DFT results

r²SCAN predicts that EuAgP$_4$O$_{12}$ (space group P2$_1$/c) has an average Ag Bader charge of 0.80 e, an average Eu Bader charge of 2.28 e, an average P Bader charge of 3.88 e and an average O Bader charge of -1.55 e.